Simulation summary

formula	space group	system	functional	E_vac − EF [eV]
CsYAu4	P6/mmm	(0001) surface	DFT-r2SCAN	1.27